Computed values

- HCl-treated TiO₂ anatase (101) (bare before treatment, 5.2 HCl/nm² adsorbed), reaction HCl(g) → HCl(surface, split or whole), 1.16 nm² cell: rev-vdW-DF2//r2SCAN+rVV10 (remark: not checked against measurements) mean energy change of the reaction on going from zero to this coverage -1.07 eV, interval-averaged reaction energy (coverage from 3.4/nm² to the current coverage) -1.17 eV
- initially bare Al(111), after adsorbing 4.8 I per nm², reaction 1/2 I2(g) → I(surface), 0.83 nm² cell: r2SCAN+rVV10 (remark: this method missed its lab check) mean energy change of the reaction on going from zero to this coverage -1.46 eV, interval-averaged reaction energy (coverage from 3.6/nm² to the current coverage) -1.42 eV
- hydroxylated m-HfO₂(001) (7.6 bridging OH/nm²) after adsorption of 3.8 HCl/nm², reaction HCl(g) → HCl(surface, split or whole), 1.05 nm² cell: HSE06//r2SCAN+rVV10 (remark: not checked against measurements) mean energy change of the reaction on going from zero to this coverage -1.26 eV, interval-averaged reaction energy (coverage from 1.9/nm² to the current coverage) -1.14 eV
- Cl-covered cubic TaN(100) at a coverage of 5.2 Cl atoms/nm², starting from the clean surface, reaction HCl(g) → Cl(surface) + 1/2 H2(g), 0.77 nm² cell: rev-vdW-DF2//r2SCAN+rVV10 (remark: not checked against measurements; r2SCAN+rVV10's magnetism here may be an artefact; the starting surface has a lower form) mean energy change of the reaction on going from zero to this coverage -1.83 eV